Tl<sub>2</sub>Cu<sub>9</sub>Se<sub>6</sub> [P422] (element: Cu, temperature: 600, vacancies: 0) was studied in PET-MAD corrected by r²SCAN, by classical dynamics (remark: the mean slope of a curved Arrhenius plot), where its activation energy of Cu's diffusion in the perfect crystal, in dynamics under a potential corrected by DFT equals 0.25 eV.